Computed values

## Cu2HfAs2 in P-3m1, No. 164
HSE06 hybrid DFT results
wavenumber of the lowest-lying optical phonon at the Brillouin zone centre (negative if imaginary): 90.23 cm-1

## K2Na2OSe in P4mm, No. 99, (100) plane strained biaxially by +0.8%
DFT (PBEsol) results
wavenumber of the lowest-lying optical phonon at the Brillouin zone centre (negative if imaginary): -48.06 cm-1
⟨ε∞⟩: 3.817
directionally averaged long-wavelength refractive index: 1.954